Y2Al3Si2 (C2/m) | r²SCAN (remark: metallic, and in good metals electrons carry most of the heat) | electronic contribution to the thermal conductivity at 300 K (Wiedemann–Franz law) 48 W/m-K | B/G ratio 1.29 | longitudinal acoustic velocity 6.89 km/s | shear-wave speed cs 4.25 km/s | average acoustic velocity 4.69 km/s | θ_Debye 523 K | minimum lattice thermal conductivity κ_min 1.2 W/m-K
Nb₁₀C₇ (C2/m) | r²SCAN (remark: metallic, and in good metals electrons carry most of the heat) | electronic contribution to the thermal conductivity at 300 K (Wiedemann–Franz law) 10 W/m-K | B/G ratio 1.72 | longitudinal acoustic velocity 7.43 km/s | shear-wave speed cs 4.25 km/s | average acoustic velocity 4.72 km/s | θ_Debye 598 K | minimum lattice thermal conductivity κ_min 1.6 W/m-K
PrAu₃Al₇ (R-3c) | r²SCAN (remark: metallic, and in good metals electrons carry most of the heat) | electronic contribution to the thermal conductivity at 300 K (Wiedemann–Franz law) 44 W/m-K | B/G ratio 1.54 | longitudinal acoustic velocity 5.20 km/s | shear-wave speed cs 3.06 km/s | average acoustic velocity 3.40 km/s | θ_Debye 384 K | minimum lattice thermal conductivity κ_min 0.91 W/m-K
Er₆Cu₁₆Al₇ (Fm-3m) | r²SCAN (remark: metallic, and in good metals electrons carry most of the heat) | electronic contribution to the thermal conductivity at 300 K (Wiedemann–Franz law) 13 W/m-K | B/G ratio 1.71 | longitudinal acoustic velocity 4.82 km/s | shear-wave speed cs 2.76 km/s | average acoustic velocity 3.07 km/s | θ_Debye 366 K | minimum lattice thermal conductivity κ_min 0.92 W/m-K
Ca₃Ni₆PdB₂ (R-3m) | r²SCAN (remark: metallic, and in good metals electrons carry most of the heat) | electronic contribution to the thermal conductivity at 300 K (Wiedemann–Franz law) 39 W/m-K | B/G ratio 2.02 | longitudinal acoustic velocity 5.58 km/s | shear-wave speed cs 3.04 km/s | average acoustic velocity 3.40 km/s | θ_Debye 423 K | minimum lattice thermal conductivity κ_min 1.1 W/m-K
Ti2AsN (R3m) | r²SCAN (remark: metallic, and in good metals electrons carry most of the heat) | electronic contribution to the thermal conductivity at 300 K (Wiedemann–Franz law) 31 W/m-K | B/G ratio 1.49 | longitudinal acoustic velocity 7.78 km/s | shear-wave speed cs 4.63 km/s | average acoustic velocity 5.12 km/s | θ_Debye 652 K | minimum lattice thermal conductivity κ_min 1.7 W/m-K
HfMoN (P4/nmm) | r²SCAN (remark: metallic, and in good metals electrons carry most of the heat) | electronic contribution to the thermal conductivity at 300 K (Wiedemann–Franz law) 47 W/m-K | B/G ratio 1.71 | longitudinal acoustic velocity 6.27 km/s | shear-wave speed cs 3.59 km/s | average acoustic velocity 3.99 km/s | θ_Debye 504 K | minimum lattice thermal conductivity κ_min 1.3 W/m-K
MnCoGa₂ (P4/mmm) | r²SCAN (remark: metallic, and in good metals electrons carry most of the heat) | carrier thermal conductivity LσT at 300 K calculated with PBEsol 80 W/m-K | B/G ratio 1.67 | longitudinal acoustic velocity 5.37 km/s | shear-wave speed cs 3.10 km/s | average acoustic velocity 3.44 km/s | θ_Debye 435 K | minimum lattice thermal conductivity κ_min 1.2 W/m-K
Nb3W5 (Im-3m) | r²SCAN (remark: metallic, and in good metals electrons carry most of the heat) | electronic contribution to the thermal conductivity at 300 K (Wiedemann–Franz law) 190 W/m-K | B/G ratio 2.59 | longitudinal acoustic velocity 5.18 km/s | shear-wave speed cs 2.61 km/s | average acoustic velocity 2.93 km/s | θ_Debye 343 K | minimum lattice thermal conductivity κ_min 0.89 W/m-K
YRuIrGa₂ (I-4m2) | r²SCAN (remark: metallic, and in good metals electrons carry most of the heat) | electronic contribution to the thermal conductivity at 300 K (Wiedemann–Franz law) 14 W/m-K | B/G ratio 3.56 | longitudinal acoustic velocity 4.40 km/s | shear-wave speed cs 1.99 km/s | average acoustic velocity 2.24 km/s | θ_Debye 256 K | minimum lattice thermal conductivity κ_min 0.68 W/m-K
ScPdPt₂ (P4/mmm) | r²SCAN (remark: metallic, and in good metals electrons carry most of the heat) | electronic contribution to the thermal conductivity at 300 K (Wiedemann–Franz law) 45 W/m-K | B/G ratio 2.39 | longitudinal acoustic velocity 4.63 km/s | shear-wave speed cs 2.40 km/s | average acoustic velocity 2.69 km/s | θ_Debye 319 K | minimum lattice thermal conductivity κ_min 0.84 W/m-K
CaAuBi (F-43m) | r2SCAN+rVV10 (remark: metallic, and in good metals electrons carry most of the heat) | charge-carrier thermal conductivity LσT at 300 K calculated with r²SCAN 20 W/m-K | B/G ratio 2.11 | longitudinal acoustic velocity 3.30 km/s | shear-wave speed cs 1.78 km/s | average acoustic velocity 1.98 km/s | θ_Debye 197 K | minimum lattice thermal conductivity κ_min 0.42 W/m-K